Within vdW-DF-cx, monoclinic Na₂MnSnO₄ in P2/m, #10 is found to have an average DOS within approximately ±0.4 eV of the Fermi level of 0.150 states/eV per atom, a spin polarization near the Fermi level of 82.30 % and a maximum site-projected spin moment of 4.455 μB.
trigonal HfNb₃Mo₂N₆ in P3m1, #156 was studied in HSE06, where its average DOS within approximately ±0.4 eV of the Fermi level equals 0.290 states/eV per atom.
Within r2SCAN, a neutral N interstitial defect in hexagonal Th₇Te₁₂ in P6̄, #174 (in the tellurium-rich limit, using a cell of 38 atoms) is found to have an E_f of -2.88 eV.
A substitutional Au impurity at the Cu site (next to 3 Cu and 9 Pt) in trigonal Pt₂Cu in P3m1, #156 (1 out of 12) was studied in PBEsol, where its average DOS within approximately ±0.4 eV of the Fermi level equals 0.844 states/eV per atom.
La2Sn2O7 in Fd-3m was studied in MS1, where its computed maximum gap around the Fermi energy equals 3.391 eV and its computed HOMO-LUMO gap equals 3.391 eV. As measured, it has a band gap of 4.5 eV (pyrochlore).
Within MS2, a neutral Mn-on-Hf antisite defect in cubic HfTiMn₄ in F4̄3m, #216 (24-atom supercell, referenced to the pure elements) (remark: doubtful: it includes the strain energy of another functional's geometry) is found to have an E_f of 1.41 eV.
Within TPSS, the (101̄1) face of trigonal Ba₂SH₂ in P3̄m1, #164 (10.2 Å slab) is found to have an E_vac − E_CBM of 0.73 eV.
Within PBEsol, Cd substituting for Ag (site 3 of 3) in CoAg in P-3m1 (16.7% Cd) is found to have an average DOS within approximately ±0.4 eV of the Fermi level of 0.837 states/eV per atom, a spin polarization near the Fermi level of -58.06 %, a net spin magnetisation per cell of 9.628 μB and a maximum site-projected spin moment of 1.732 μB.
CaLa2Zn in Immm was studied in r2SCAN+SOC, where its volume equals 31.5 Å³/atom.
A substitutional Ge impurity at the Ga site in hexagonal Zr₆FeGa₂ in P6̄2m, #189 (1 out of 6) was studied in PBEsol, where its average DOS within approximately ±0.4 eV of the Fermi level equals 1.016 states/eV per atom.
A film with its surfaces parallel to the (100) planes of HfTaSi (~11 Å thick, indexed on the ordered crystal's axes, outermost Ta replaced by Nb) was studied in HSE06, where its average DOS within approximately ±0.2 eV of the Fermi level equals 0.571 states/eV per atom.
monoclinic diarsenic pentasulfide (As₂S₅) in C2/c, #15 was studied in LAK, where its computed maximum gap around the Fermi energy equals 1.816 eV and its computed HOMO-LUMO gap equals 1.816 eV. In experiments on As2S5 (amorphous), the optical gap is 2.2 eV (optical absorption edge).